First-principles data

Crystal & Space group & Functional & Remark & Enthalpy of mixing ΔH$_{mix}$ from the Pna21 end members MgSiAs$_2$ and ZnSiAs$_2$ [meV per atom] \\
\hline
MgZnSi$_2$As$_4$ & Pc & DFT-HSE06 & doubtful: it includes the strain energy of another functional's geometry & 7.684 \\